Calculated properties

reaction Rh(CH2CHCHCH2)(Cp)* + O* → Rh(CH2CHCHCH2)* + cyclo[CH(O)CHCHCHCH]* on Rh(111) precovered with 10.2 O per nm², slab cell with a surface area of 1.57 nm² by r2SCAN+rVV10//rev-vdW-DF2 (remark: the same calculation in rev-vdW-DF2 missed its lab check on clean surfaces' barriers; an adsorbate's ring lies on the surface, and has nearly left its metal; the barrier may be too high, as the path starts above the reactants' lowest state; the barrier may be too low, as DFT didn't follow the whole path; DFT didn't follow the whole path; the slab's lower magnetic state isn't used) → activation barrier from the separately adsorbed reactants 1.86 eV
surface step Hf(NH)Cl₃* + H* → Hf(NH)Cl₂* + HCl* on the Hf/N-terminated (100) face of HfN by r2SCAN+rVV10//rev-vdW-DF2 (remark: the same calculation in rev-vdW-DF2 missed its lab check; freeing the products takes more than this barrier; the path's real top is probably higher; only an estimate, as no saddle converged; a reactant or product has no intact minimum) → activation barrier from the separately adsorbed reactants 3.49 eV
Al(CH₃)₃* + WOF₄* → Al(CH₃)₃F* + WOF₃* on W(110) by rev-vdW-DF2 (remark: this method missed its lab check; further bonds break past the saddle) → activation barrier from the separately adsorbed reactants 0.21 eV
ZrHF₃* + H* → ZrF₃* + H₂* step on Al-terminated ZrAl₃(110) with the D0₂₃ structure by rev-vdW-DF2 (remark: this method missed its lab check; the saddle is mainly another motion than the bond's breaking) → activation barrier from the separately adsorbed reactants 1.35 eV
Ir(CH₂CHCH₂)₂* + O* -> Ir(CH₂CHCH₂)(CH₂CCH₂)* + OH* on Ir (111) by r2SCAN+rVV10//rev-vdW-DF2 (remark: the same calculation in rev-vdW-DF2 missed its lab check) → activation barrier from the separately adsorbed reactants 1.26 eV
the reaction Si2H6* + Br* → SiH3SiH2* + HBr* on Mo/Si-terminated tetragonal MoSi2(110) by rev-vdW-DF2 (remark: this method missed its lab check; an adsorbate has partly split) → activation barrier from the separately adsorbed reactants 1.08 eV
reaction Ni(Me-amd)2* + H* → Ni(Me-amd)* + HMe-amd* on Ni(111), HMe-amd: N,N'-dimethylacetamidine, Me-amd: N,N'-dimethylacetamidinate by r2SCAN+rVV10//rev-vdW-DF2 (remark: the same calculation in rev-vdW-DF2 missed its lab check; its magnetic state may differ from rev-vdW-DF2's; the saddle is only one stage's, and another may be higher; DFT didn't follow the whole path) → activation barrier from the separately adsorbed reactants 1.59 eV
ALD surface step Mo(CH₂CHCH₂)₄* + O* → Mo(CH₂CHCH₂)₃(CH₂CHCH)* + OH* on Mo(110) with 9.1 nm⁻² of preadsorbed O, slab cell with a surface area of 1.75 nm² by rev-vdW-DF2 (remark: this method missed its lab check on clean surfaces' barriers) → activation barrier from the separately adsorbed reactants 1.48 eV
reaction SiCl* + H* → HCl* + Si* on Si/Ti-terminated Ti5Si3(0001) by optB88-vdW//rev-vdW-DF2 (remark: the same calculation in rev-vdW-DF2 missed its lab check; the program warned about an electronic state; only an estimate, as no saddle converged) → activation barrier from the separately adsorbed reactants 2.27 eV
the reaction Hf(CH3O)* + H* → Hf* + CH3OH* on Si-terminated HfSi(210) (axes b < c < a) by rev-vdW-DF2 (remark: this method missed its lab check; the saddle is only one stage's, and another may be higher; the barrier may be too low, as DFT didn't follow the whole path; DFT didn't follow the whole path) → activation barrier from the separately adsorbed reactants 2.35 eV